First-principles data

Formula  Symmetry  Case  Functional  Computed Eg [eV]
Cd4ZnS5  R3m  (11-20) surface, 4.0 Å film  DFT (PBEsol)  2.18